DFT results

| crystal | symmetry | functional | remark | density of states within about 0.4 eV of the Fermi level [states/eV per atom] |
|---|---|---|---|---|
| monoclinic Ba₆PdAg₅ | C2/m | HSEsol | - | 0.718 |
| hexagonal Pt₃In₂ | P6₃/mmc | LDA | doubtful | 0.227 |